pyrochlore Bi2Sn2O7 [#227] was studied in r2SCAN with the gap of HSE06, with independent particles, where its film's extinction coefficient k at 633 nm equals 0.00 and its film's refractive index n at 633 nm equals 2.31.
Mg5Re2H12 (magnesium rhenium hydride) [#166] was studied in r2SCAN with the gap of HSE06, with independent particles, where its film's extinction coefficient k at 633 nm equals 0.00 and its film's refractive index n at 633 nm equals 2.38.